Computed values

Compound  Case  Method  Remark  net Bader charge of the zinc atom under attack [e]  QTAIM charge of the leaving O atom [e]
amorphous ZnSnO3  reaction Zn-O + NH3 → Zn-NH2 + H-O of one molecule with one Zn-O bond, at one 1.92 Å bond picked for a low transition state, with the attacked Zn bonded to 4 O, and the leaving O to 2 Zn and 1 Sn at angles of 123° and 125° to the bond, before the molecule comes  r²SCAN+rVV10  a learned potential made the glass  1.29  -1.28